First-principles data

K2CdTl3 (space group No. 8) by r2SCAN → interband ε2 (0.5 eV) 42, interband ε2 (0.75 eV) 27, interband ε2 (1 eV) 21, interband ε2 (1.25 eV) 21, interband ε2 (1.5 eV) 18, interband ε2 (2 eV) 18